Computed values

| Compound | Case | Method | Remark | Ionisation energy [eV] |
|---|---|---|---|---|
| SnPbSe2 | nanosheet | HSE06@PBE | doubtful | 5.91 |
| SnSe | nanosheet | DFT (LDA) | - | 4.41 |
| CdBr2 | sheet, on the lattice of CdCl2 | DFT (LDA) | - | 7.17 |
| TiCl3 | nanosheet | DFT-r2SCAN | - | 5.70 |
| In2BrI | nanosheet | MS2 | doubtful | 5.79 |
| NbSe2Cl2 | nanosheet, +2% in-plane uniaxial strain perpendicular to the shortest lattice vector | DFT-r2SCAN | - | 5.49 |
| BiSbTe3 | nanosheet | HSE06@PBE | - | 5.30 |
| GdI3 | nanosheet | DFT-r2SCAN | - | 6.06 |
| SnInBiTe4 | nanosheet | r²SCAN+D3(BJ) | doubtful | 5.30 |
| CoCrS2Br2 | sheet | DFT-r2SCAN | - | 6.22 |
| C3NH5Cl | sheet | mBEEF | - | 7.29 |
| Ga4TeSeS2 | nanosheet, uniaxial strain εxx = +0.75%, x ∥ shortest lattice vector | MS2 | doubtful | 5.75 |
| BiOCl | nanosheet | SCAN | - | 7.74 |
| Mo2S2SeTe | nanosheet, biaxially strained in plane by +1.6% | r²SCAN+rVV10 | doubtful | 5.88 |
| Sn4Se3Te | nanosheet, biaxially strained in plane by +0.75% | DFT (LDA) | - | 4.72 |
| HfZrTi2Se8 | nanosheet, in-plane uniaxial ε = +1%, ⊥ shortest lattice translation, other dimensions kept constant | MS2 | - | 5.56 |
| Al2SeS | nanosheet | DFT-r2SCAN | - | 6.20 |
| ScGeBiTe4 | nanosheet, biaxially strained in plane by +0.5% | DFT-r2SCAN | doubtful | 6.04 |
| InBr3 | nanosheet | HSEsol | - | 8.19 |
| Sn2SeTe | nanosheet | rMS-RPBEl | - | 3.83 |
| GaB3N2P2 | nanosheet, -1% in-plane uniaxial strain perpendicular to the shortest lattice vector | HSEsol | doubtful | 5.86 |
| InSbGeTe4 | sheet | DFT (LDA) | doubtful | 4.97 |
| Hf3TiS8 | nanosheet, biaxially strained in plane by +3% | DFT-r2SCAN | - | 6.80 |
| Bi2O2ClBr | nanosheet, biaxially strained in plane by -2% | DFT-r2SCAN | - | 7.50 |